Calculated properties

Calculations on SrSeS<sub>2</sub> [C2/c, no. 15] with r2SCAN+rVV10 yield a principal EFG component V<sub>zz</sub> at the S site of 25.4 ×10²¹ V/m², a sulfur electric field gradient (EFG) asymmetry parameter of 0.12, a S quadrupolar coupling magnitude of 42.6 MHz and a highest S NQR frequency of 21.3 MHz.
Calculations on RbGeIBr<sub>2</sub> [P2<sub>1</sub>/m, no. 11] with r2SCAN+rVV10 yield a principal EFG component V<sub>zz</sub> at the Rb site of 0.98 ×10²¹ V/m², a rubidium electric field gradient (EFG) asymmetry parameter of 0.96, a Rb quadrupolar coupling magnitude of 3.16 MHz, a highest Rb NQR frequency of 1.81 MHz, a principal EFG component V<sub>zz</sub> at the Ge site of -7.73 ×10²¹ V/m² and a germanium electric field gradient (EFG) asymmetry parameter of 0.05.
With r²SCAN, we obtain for Al<sub>4</sub>Ta<sub>2</sub>Y [I4/mmm, no. 139] a principal EFG component V<sub>zz</sub> at the Y site of 2.43 ×10²¹ V/m², an yttrium electric field gradient (EFG) asymmetry parameter of 0.00, a principal EFG component V<sub>zz</sub> at the Ta site of -25.2 ×10²¹ V/m², a tantalum electric field gradient (EFG) asymmetry parameter of 0.00, a Ta quadrupolar coupling magnitude of 1929 MHz and a highest Ta NQR frequency of 413 MHz.
Calculations on orthorhombic Ag1 Cl2 Fr1 [Cmcm, No. 63] with r2SCAN+rVV10 yield a principal EFG component V<sub>zz</sub> at the Fr site of 5.73 ×10²¹ V/m², a francium electric field gradient (EFG) asymmetry parameter of 0.55, a principal EFG component V<sub>zz</sub> at the Ag site of 4.35 ×10²¹ V/m² and a silver electric field gradient (EFG) asymmetry parameter of 0.78.
Calculations on schreibersite (NiFe<sub>2</sub>P) with r²SCAN yield a principal EFG component V<sub>zz</sub> at the Ni site of -3.20 ×10²¹ V/m², a nickel electric field gradient (EFG) asymmetry parameter of 0.26, a Ni quadrupolar coupling magnitude of 12.5 MHz, a highest Ni NQR frequency of 6.34 MHz, a principal EFG component V<sub>zz</sub> at the P site of 1.40 ×10²¹ V/m² and a phosphorus electric field gradient (EFG) asymmetry parameter of 0.66.
Calculations on Ti<sub>8</sub>MgS<sub>16</sub> [P-3m1, no. 164] with r2SCAN+rVV10 yield a principal EFG component V<sub>zz</sub> at the Mg site of -0.62 ×10²¹ V/m², a magnesium electric field gradient (EFG) asymmetry parameter of 0.00, a Mg quadrupolar coupling magnitude of 3.00 MHz and a highest Mg NQR frequency of 0.899 MHz.
With r2SCAN+U, we obtain for CeLi<sub>2</sub>RbBr<sub>6</sub> [R-3, no. 148] a principal EFG component V<sub>zz</sub> at the Rb site of -3.28 ×10²¹ V/m², a rubidium electric field gradient (EFG) asymmetry parameter of 0.00, a Rb quadrupolar coupling magnitude of 10.6 MHz, a highest Rb NQR frequency of 5.30 MHz, a principal EFG component V<sub>zz</sub> at the Li site of 0.00 ×10²¹ V/m² and a principal EFG component V<sub>zz</sub> at the Br site of 3.40 ×10²¹ V/m².
Calculations on Sn<sub>2</sub>Ni<sub>2</sub>Sr [Fddd, no. 70] with r²SCAN yield a principal EFG component V<sub>zz</sub> at the Sr site of -4.79 ×10²¹ V/m², a strontium electric field gradient (EFG) asymmetry parameter of 0.04, a Sr quadrupolar coupling magnitude of 35.3 MHz, a highest Sr NQR frequency of 5.88 MHz, a principal EFG component V<sub>zz</sub> at the Ni site of 1.79 ×10²¹ V/m² and a nickel electric field gradient (EFG) asymmetry parameter of 0.57.
Calculations on Au<sub>10</sub>CaBa [Pmmm, no. 47] with r²SCAN yield a principal EFG component V<sub>zz</sub> at the Ba site of 9.05 ×10²¹ V/m², a barium electric field gradient (EFG) asymmetry parameter of 0.19, a Ba quadrupolar coupling magnitude of 51.6 MHz, a highest Ba NQR frequency of 26.0 MHz, a principal EFG component V<sub>zz</sub> at the Ca site of 2.92 ×10²¹ V/m² and a calcium electric field gradient (EFG) asymmetry parameter of 0.12.
Calculations on Pt<sub>2</sub>CaSi<sub>2</sub> [I4/mmm, no. 139] with r²SCAN yield a principal EFG component V<sub>zz</sub> at the Ca site of 2.12 ×10²¹ V/m², a calcium electric field gradient (EFG) asymmetry parameter of 0.00, a Ca quadrupolar coupling magnitude of 2.09 MHz, a highest Ca NQR frequency of 0.448 MHz, a principal EFG component V<sub>zz</sub> at the Si site of -1.72 ×10²¹ V/m² and a silicon electric field gradient (EFG) asymmetry parameter of 0.00.
Calculations on Sn<sub>4</sub>RuMn [I4/mcm, no. 140] with r²SCAN yield a principal EFG component V<sub>zz</sub> at the Mn site of -6.63 ×10²¹ V/m², a manganese electric field gradient (EFG) asymmetry parameter of 0.00, a Mn quadrupolar coupling magnitude of 52.9 MHz, a highest Mn NQR frequency of 15.9 MHz, a principal EFG component V<sub>zz</sub> at the Ru site of -0.65 ×10²¹ V/m² and a ruthenium electric field gradient (EFG) asymmetry parameter of 0.00.
With r²SCAN, we obtain for Ni5Zn2Sb [I4/mmm] a principal EFG component V<sub>zz</sub> at the Zn site of -1.50 ×10²¹ V/m², a zinc electric field gradient (EFG) asymmetry parameter of 0.00, a Zn quadrupolar coupling magnitude of 4.44 MHz, a highest Zn NQR frequency of 1.33 MHz, a principal EFG component V<sub>zz</sub> at the Sb site of 1.21 ×10²¹ V/m² and an antimony electric field gradient (EFG) asymmetry parameter of 0.00.
Calculations on RhCoCaB<sub>2</sub> [I-4m2, no. 119] with r²SCAN yield a principal EFG component V<sub>zz</sub> at the Ca site of -3.54 ×10²¹ V/m², a calcium electric field gradient (EFG) asymmetry parameter of 0.00, a Ca quadrupolar coupling magnitude of 3.50 MHz, a highest Ca NQR frequency of 0.749 MHz, a principal EFG component V<sub>zz</sub> at the Co site of 1.58 ×10²¹ V/m² and a cobalt electric field gradient (EFG) asymmetry parameter of 0.00.
Calculations on GaRu<sub>2</sub>Y<sub>2</sub> [Immm, no. 71] with r²SCAN yield a principal EFG component V<sub>zz</sub> at the Ga site of 12.2 ×10²¹ V/m², a gallium electric field gradient (EFG) asymmetry parameter of 0.54, a Ga quadrupolar coupling magnitude of 50.3 MHz and a highest Ga NQR frequency of 26.3 MHz.
With r²SCAN, we obtain for Au<sub>2</sub>LaGe<sub>2</sub> [P4/nmm, no. 129] a principal EFG component V<sub>zz</sub> at the La site of 2.46 ×10²¹ V/m², a lanthanum electric field gradient (EFG) asymmetry parameter of 0.05, a La quadrupolar coupling magnitude of 12.3 MHz and a highest La NQR frequency of 2.63 MHz.
With r2SCAN+U, we obtain for RhFeCa<sub>2</sub>O<sub>6</sub> [P2<sub>1</sub>/c, no. 14] a principal EFG component V<sub>zz</sub> at the Rh site of 10.5 ×10²¹ V/m² and a rhodium electric field gradient (EFG) asymmetry parameter of 0.38.
Calculations on Ni<sub>2</sub>MgO<sub>4</sub> [Cmcm, no. 63] with r2SCAN+U yield a principal EFG component V<sub>zz</sub> at the Mg site of 2.05 ×10²¹ V/m², a magnesium electric field gradient (EFG) asymmetry parameter of 0.41, a Mg quadrupolar coupling magnitude of 9.86 MHz, a highest Mg NQR frequency of 2.87 MHz, a principal EFG component V<sub>zz</sub> at the Ni site of -1.51 ×10²¹ V/m² and a nickel electric field gradient (EFG) asymmetry parameter of 0.20.
Calculations on SnRh<sub>2</sub>Y<sub>2</sub> [C2/c, no. 15] with r²SCAN yield a principal EFG component V<sub>zz</sub> at the Y site of 5.35 ×10²¹ V/m², an yttrium electric field gradient (EFG) asymmetry parameter of 0.89, a principal EFG component V<sub>zz</sub> at the Rh site of 10.2 ×10²¹ V/m², a rhodium electric field gradient (EFG) asymmetry parameter of 0.73, a principal EFG component V<sub>zz</sub> at the Sn site of -7.51 ×10²¹ V/m² and a tin electric field gradient (EFG) asymmetry parameter of 0.38.
Calculations on CsPTeO<sub>5</sub> [P-1, no. 2] with r²SCAN yield a principal EFG component V<sub>zz</sub> at the Cs site of -13.1 ×10²¹ V/m², a cesium electric field gradient (EFG) asymmetry parameter of 0.45, a Cs quadrupolar coupling magnitude of 1.09 MHz, a highest Cs NQR frequency of 0.228 MHz, a principal EFG component V<sub>zz</sub> at the P site of -4.01 ×10²¹ V/m² and a phosphorus electric field gradient (EFG) asymmetry parameter of 0.32.
Calculations on AlCuTi<sub>4</sub>C<sub>2</sub> [P-6m2, no. 187] with r²SCAN yield a principal EFG component V<sub>zz</sub> at the Cu site of -4.75 ×10²¹ V/m², a copper electric field gradient (EFG) asymmetry parameter of 0.00, a Cu quadrupolar coupling magnitude of 25.3 MHz, a highest Cu NQR frequency of 12.6 MHz, a principal EFG component V<sub>zz</sub> at the Al site of -4.34 ×10²¹ V/m² and an aluminum electric field gradient (EFG) asymmetry parameter of 0.00.
Calculations on Bi<sub>2</sub>YO<sub>4</sub>At [P4/mmm, no. 123] with r²SCAN yield a principal EFG component V<sub>zz</sub> at the Y site of -1.21 ×10²¹ V/m², an yttrium electric field gradient (EFG) asymmetry parameter of 0.00, a principal EFG component V<sub>zz</sub> at the Bi site of -20.7 ×10²¹ V/m², a bismuth electric field gradient (EFG) asymmetry parameter of 0.00, a Bi quadrupolar coupling magnitude of 211 MHz and a highest Bi NQR frequency of 35.2 MHz.
Calculations on SrSc2Se4 [Pnma] with r2SCAN+rVV10 yield a principal EFG component V<sub>zz</sub> at the Sr site of 0.79 ×10²¹ V/m², a strontium electric field gradient (EFG) asymmetry parameter of 0.45, a Sr quadrupolar coupling magnitude of 5.79 MHz and a highest Sr NQR frequency of 0.950 MHz.
With r²SCAN, we obtain for Ag2RuF6 [C2/m] a principal EFG component V<sub>zz</sub> at the Ag site of -4.29 ×10²¹ V/m², a silver electric field gradient (EFG) asymmetry parameter of 0.98, a principal EFG component V<sub>zz</sub> at the Ru site of 20.8 ×10²¹ V/m², a ruthenium electric field gradient (EFG) asymmetry parameter of 0.07, a Ru quadrupolar coupling magnitude of 232 MHz and a highest Ru NQR frequency of 69.4 MHz.
Calculations on Y2Bi [Pnma] with r2SCAN+rVV10 yield a principal EFG component V<sub>zz</sub> at the Bi site of 20.8 ×10²¹ V/m², a bismuth electric field gradient (EFG) asymmetry parameter of 0.15, a Bi quadrupolar coupling magnitude of 212 MHz and a highest Bi NQR frequency of 35.3 MHz.
With r2SCAN+rVV10, we obtain for C<sub>7</sub>H<sub>10</sub>NO<sub>6</sub>P [P-1, no. 2] a principal EFG component V<sub>zz</sub> at the P site of -3.76 ×10²¹ V/m², a phosphorus electric field gradient (EFG) asymmetry parameter of 0.94, a principal EFG component V<sub>zz</sub> at the N site of 3.13 ×10²¹ V/m², a nitrogen electric field gradient (EFG) asymmetry parameter of 0.11, a N quadrupolar coupling magnitude of 1.55 MHz and a highest N NQR frequency of 1.20 MHz.
With r²SCAN, we obtain for Ta<sub>4</sub>Zr<sub>2</sub>C<sub>3</sub>As<sub>3</sub> [C2/c, no. 15] a principal EFG component V<sub>zz</sub> at the Zr site of -2.67 ×10²¹ V/m², a zirconium electric field gradient (EFG) asymmetry parameter of 0.35, a Zr quadrupolar coupling magnitude of 11.3 MHz and a highest Zr NQR frequency of 3.32 MHz.
With r²SCAN, we obtain for Sn<sub>2</sub>InAg<sub>5</sub> [I4/mmm, no. 139] a principal EFG component V<sub>zz</sub> at the In site of -0.98 ×10²¹ V/m², an indium electric field gradient (EFG) asymmetry parameter of 0.00, an In quadrupolar coupling magnitude of 18.3 MHz, a highest In NQR frequency of 3.05 MHz, a principal EFG component V<sub>zz</sub> at the Sn site of -1.54 ×10²¹ V/m² and a tin electric field gradient (EFG) asymmetry parameter of 0.94.
With r2SCAN+rVV10, we obtain for PdCs<sub>2</sub>As<sub>2</sub> [Cmcm, no. 63] a principal EFG component V<sub>zz</sub> at the As site of 14.0 ×10²¹ V/m², an arsenic electric field gradient (EFG) asymmetry parameter of 0.05, an As quadrupolar coupling magnitude of 106 MHz and a highest As NQR frequency of 52.8 MHz.
With r²SCAN, we obtain for rhombohedral Bi1 Fr1 O3 [R-3, No. 148] a principal EFG component V<sub>zz</sub> at the Fr site of -3.50 ×10²¹ V/m², a francium electric field gradient (EFG) asymmetry parameter of 0.00, a principal EFG component V<sub>zz</sub> at the Bi site of 2.83 ×10²¹ V/m², a bismuth electric field gradient (EFG) asymmetry parameter of 0.00, a Bi quadrupolar coupling magnitude of 28.9 MHz and a highest Bi NQR frequency of 4.81 MHz.
Calculations on LaSbO [C2/m, no. 12] with r²SCAN yield a principal EFG component V<sub>zz</sub> at the La site of 2.34 ×10²¹ V/m², a lanthanum electric field gradient (EFG) asymmetry parameter of 0.03, a La quadrupolar coupling magnitude of 11.7 MHz, a highest La NQR frequency of 2.50 MHz, a principal EFG component V<sub>zz</sub> at the Sb site of -36.2 ×10²¹ V/m² and an antimony electric field gradient (EFG) asymmetry parameter of 0.03.
Calculations on ScCuSrTe<sub>2</sub>S [Cmcm, no. 63] with r²SCAN yield a principal EFG component V<sub>zz</sub> at the Sr site of 0.56 ×10²¹ V/m², a strontium electric field gradient (EFG) asymmetry parameter of 0.82, a Sr quadrupolar coupling magnitude of 4.10 MHz, a highest Sr NQR frequency of 0.645 MHz, a principal EFG component V<sub>zz</sub> at the Cu site of -1.52 ×10²¹ V/m² and a copper electric field gradient (EFG) asymmetry parameter of 0.29.
With r²SCAN, we obtain for Ta<sub>3</sub>La<sub>2</sub>Si<sub>4</sub> [P2<sub>1</sub>/c, no. 14] a principal EFG component V<sub>zz</sub> at the La site of 14.4 ×10²¹ V/m², a lanthanum electric field gradient (EFG) asymmetry parameter of 0.48, a La quadrupolar coupling magnitude of 71.5 MHz and a highest La NQR frequency of 15.0 MHz.